DFT results

Ru(0001) surface with a 1/4 ML p(2×2) oxygen adlayer in hcp hollow sites, C atom (bonded to H, 2 C and Mg; one of 5 alike) of intact adsorbed MgCp2, 0.99 nm⁻² coverage
functional: r²SCAN on r²SCAN+rVV10 geometries
remark: partly dissociated, with a bond stretched by over 18%
Bader atomic charge q(C) in the electronic ground state: -0.23 e
C Bader charge (core-hole state, incl. hole charge): -1.29 e
number of electrons gained by the adsorbate on core-hole formation from Bader analysis, which overestimates the charge transfer: 0.53
highest minus lowest initial-state C 1s core-level shift (CLS) among like atoms: 0.09 eV

interstitial chlorine just below the silicon-terminated (112) surface of tetragonal MoSi2, Cl areal density 1.2 nm⁻², energetically preferred site in the top 2.15 Å of the solid
functional: rev-vdW-DF2
remark: a host atom moved far off its site; metastable, as a structure with a displaced host atom lies over 1 eV lower
Cl height above the topmost atoms of the clean surface: -1.99 Å
r(Cl–nearest Mo): 2.27 Å
r(Cl–nearest Si): 2.32 Å
atoms-in-molecules (AIM) charge of chlorine: -0.79 e

ScNiSn (P-62m), relaxed using the r2SCAN functional
functional: LAK + Boltzmann transport with a constant relaxation time
remark: the same calculation in r2SCAN missed its lab check on Hall coefficients for a constant mean free path; so anisotropic that a polycrystal's value can lie far from the mean; numerically unsure, as it hardly conducts in one direction
initial slope dρ_H/dB of the ordinary Hall resistivity for B ∥ a at 295 K (negative if electron-like): 3.67 ×10⁻¹⁰ m³/C
ordinary part of the weak-field Hall coefficient at 295 K for H//c (RH < 0 if electron-like): 14.7 ×10⁻¹⁰ m³/C
directional mean of the ordinary Hall coefficient for ωcτ ≪ 1 at 295 K (RH < 0 for electrons): 7.34 ×10⁻¹⁰ m³/C

Gd-doped tetragonal (P42/nmc) Hf0.5Zr0.5O2 with Gd on 6.25% of cation sites and compensating vacancies on 1.56% of O sites, epitaxial constraint: polar phase (001), biaxial strain -3%, orientation of lowest energy for this phase, 1 SQS, Hf15Zr15Gd2O63
functional: r2SCAN
remark: the same calculation in r2SCAN+rVV10 missed its lab check
energy relative to the polar orthorhombic Pca2_1 film: -9.4 meV per formula unit

RuAl(110) / TiN(111) (Ti-terminated) coincidence interface containing interstitial N, areal solute density 1/1.64 nm⁻², commensurate 13:21 surface cells, θ = 11.3°, ε(TiN) = 1.7%, -1.2%
functional: r2SCAN
remark: not checked against measurements; an idealized interface, with no sites tried inside the TiN
E_seg at the most stable site, relative to a bulk RuAl interstitial site (negative = bound): -2.30 eV

Os substituting for W in free-standing monolayer 2H-WS2
functional: dielectric-dependent range-separated hybrid r²SCAN
stable charge state at midgap Fermi level: 0.00 e
upper limit of the stable charge-state range: 2 e
q_min (stable charge states): -1 e

YPd2Si (Pnma), DFT structure at the r2SCAN level, a axis longest and c shortest
functional: r²SCAN + Boltzmann transport with a constant relaxation time
remark: this method missed its lab check on Hall coefficients for a constant mean free path; so anisotropic that a polycrystal's value can lie far from the mean
initial slope dρ_H/dB of the ordinary Hall resistivity for B ∥ a at 295 K (negative if electron-like): -11.1 ×10⁻¹⁰ m³/C
ordinary RH at 295 K (H ∥ b, low-field limit, negative if electron-like): 2.53 ×10⁻¹⁰ m³/C
ordinary part of the weak-field Hall coefficient at 295 K for H//c (RH < 0 if electron-like): -6.27 ×10⁻¹⁰ m³/C
directional mean of the ordinary Hall coefficient for ωcτ ≪ 1 at 295 K (RH < 0 for electrons): -4.95 ×10⁻¹⁰ m³/C

parallel-oriented MoS2 bilayer during a lateral shift of its top layer from AbA BcB to AbA CaC stacking, biaxial strain of -4%, stacking sequence read from the bottom up, capital letters denote anions
functional: r²SCAN+rVV10
remark: this method missed its lab check
shear soliton width (Frenkel-Kontorova model): 4.85 nm

Ta (tantalum metal) (Im-3m), bromine on a lattice site
functional: r2SCAN
ΔV_rel, 216-site supercell: 2.7 Å³
nearest defect atom–Ta distance: 2.72 Å
distance of the Br defect atom from the centre of its site: 0.43 Å
QTAIM charge of the Br defect atom: -0.86 e

gaseous Mo(CO)2(PF3), name: dicarbonyl(trifluorophosphine)molybdenum
functional: ωB97X-D3(BJ)
ZPE: 0.763 eV

α-cristobalite SiO2(101) with 2.4 OSiMe3 and 2.4 OH per nm², reaction O-H* + HfCl4 → O-HfCl3* + HCl (first ligand exchange), lateral cell area of 1.63 nm²
functional: transition-state theory on rev-vdW-DF2//r²SCAN+rVV10
remark: r2SCAN+rVV10 missed its lab check on barriers; the products lie above the transition state
base-10 logarithm of the per-site rate (s⁻¹, per free site) of barrier crossing from the gas at 1 Torr and 100 °C: 2.4
base-10 logarithm of the per-site rate (s⁻¹, per free site) of barrier crossing from the gas at 1 Torr and 200 °C: 1.9
base-10 logarithm of the per-site rate (s⁻¹, per free site) of barrier crossing from the gas at 1 Torr and 300 °C: 1.6
base-10 logarithm of the per-site rate (s⁻¹, per free site) of barrier crossing from the gas at 1 Torr and 400 °C: 1.5
log10 k_ads→TS (k in s⁻¹) at 100 °C: 6.1
log10 k_ads→TS (k in s⁻¹) at 200 °C: 7.5

otherwise hydrogen-terminated Si(001)-2×1 surface, reaction SnH2* → Sn* + H2(g) (elimination from an adsorbed fragment; the group's H leaves with one of its own H atoms) bridging neighbouring atoms of two dimers in one row (Si and Si), lateral cell size 2.36 nm²
functional: rev-vdW-DF2//r²SCAN+rVV10
remark: not checked against measurements
ΔE_rxn (to separated products): 0.03 eV
reaction energy (to the adsorbed products, before desorption): 0.34 eV